DFT results

Task: estimate the r2SCAN+rVV10 result for the (0 0 1) surface of tetragonal WRu2 in I4_1/amd, tetragonal (film 5.9 angstroms in thickness).
Answer: density of states within about 0.2 eV of the Fermi level 1.115 states/eV per atom

Q: What does r2SCAN+rVV10 give for tetragonal Mn2IrRhCo2Al2 in P-4m2, tetragonal?
A: The density of states within about 0.4 eV of the Fermi level is 0.601 states/eV per atom, the spin polarisation near the Fermi level is 33.44 % and the largest spin moment on one atom is 3.268 μB.

Task: estimate the DFT (PBEsol) result for Zr4NiS8 in C2/m.
Answer: bulk modulus 68 GPa

Q: What does r2SCAN-L give for N substituting for C in TiV2C2 in Immm (25% N)?
A: The density of states within about 0.4 eV of the Fermi level is 0.460 states/eV per atom.

Task: estimate the TPSS result for monoclinic ordered OsSi0.5Ge0.5 in P2_1, monoclinic.
Answer: volume 14.0 Å³/atom

Q: What does DFT (PBEsol) give for a two-dimensional (2D) nanosheet of ZrBrCl?
A: The ionization energy is 4.40 eV.

Task: estimate the MACE-MPA-0+D3(BJ) (machine-learned potential) result for a neutral V_O center (site 7 of 7) in triclinic Gd2CuS2Te2O14 in P-1, triclinic (42-atom supercell, elemental reference states).
Answer: formation energy 3.13 eV

Q: What does DFT (PBEsol) give for a film, in (100) orientation, of CuAsSe2 (approximately 8 Å thick, indexed in the ordered unit cell, with Sb on the outermost As sites)?
A: The mean distance to the nearest neighbour is 2.384 Å, the height between the outermost atoms is 6.209 Å and the distance from a replaced site to the nearest atom of the rest of the film is 2.545 Å.

Task: estimate the DFT (PBEsol) result for Sc8P3S4 in C2/m.
Answer: density of states within about 0.4 eV of the Fermi level 0.397 states/eV per atom

Q: What does PET-OMat-S (machine-learned potential) give for orthorhombic ordered LaP0.2As0.8 in Immm, orthorhombic?
A: The volume is 29.3 Å³/atom.

Q: What does PET-OMAD-S (machine-learned potential) give for the (10-10) surface of Rh2In2Sn in P-3m1 (11.5 Å film)?
A: The surface energy is 1.51 J/m2.

Task: estimate the vdW-DF result for monoclinic RbAg2AuSe2 in C2/m, monoclinic (remark: doubtful: it relaxed to a cell whose proportions differ from the given one's by over 8%).
Answer: mean electron effective mass 0.36 m_e

Q: What does PET-OMAD-S (machine-learned potential) give for tetragonal Ta3Nb2Au in P4/mmm, tetragonal?
A: The bulk modulus is 178 GPa.

Task: estimate the DFT (r2SCAN) result for a neutral Mg_Sc center (site 1 of 3) in tetragonal MgSc5Pt4 in P4/mmm, tetragonal (40-atom supercell, elemental reference states).
Answer: formation energy 0.64 eV

Q: What does OFR2 give for monoclinic Cs2Ga2P2O in C2/m, monoclinic?
A: The volume is 24.4 Å³/atom.

Task: estimate the hybrid DFT (HSE06) result for the (10-10) surface of WTi2O6 in P-31m (8.6 Å film).
Answer: net magnetic moment 0.22 μB/atom

Task: estimate the SCAN+rVV10 result for the (1 0 0) surface of tetragonal In2GaP2Sb in I-4m2, tetragonal (film 10.5 angstroms in thickness).
Answer: electron affinity 4.17 eV

Task: estimate the DFT (r2SCAN) result for the (11-20) surface of rhombohedral NaCd4As3 in R-3m, rhombohedral (film 11.1 angstroms in thickness).
Answer: surface energy 0.53 J/m2

Q: What does rVV10 give for a sheet of ZrICl in C2/m (1 layer)?
A: The computed smallest direct gap is 0.704 eV.

Task: estimate the PBEsol+D3(BJ) result for the (0 1 0) surface of monoclinic rubidium bisulfide in P2_1/m, monoclinic (film 20.2 angstroms in thickness) (remark: doubtful: it includes the strain energy of another functional's geometry).
Answer: surface energy 0.33 J/m2

Q: What does PET-OMat-S (machine-learned potential) give for a neutral Au-on-Ge antisite (site 1 of 3) in Ca2AuCu3Ge4 in P-4m2 (30-atom cell, from the pure elements)?
A: The formation energy is -0.03 eV.

Q: What does DFT (r2SCAN) give for a neutral Sn_Au center (10-fold site) in tetragonal Au2Cu2Sn in I4mm, tetragonal (25-atom supercell, elemental reference states)?
A: The formation energy is 0.53 eV.

Q: What does vdW-DF give for the (1 0 1) surface of tetragonal Ca5Zn4Ga in P4/mmm, tetragonal (film 3.5 angstroms in thickness) (remark: doubtful)?
A: The density of states within about 0.2 eV of the Fermi level is 0.947 states/eV per atom.

Task: estimate the hybrid DFT (HSE06) result for the (1 0 0) surface of tetragonal ZrAuGe2 in P4/nmm, tetragonal (film 13.6 angstroms in thickness).
Answer: computed band gap 0.00 eV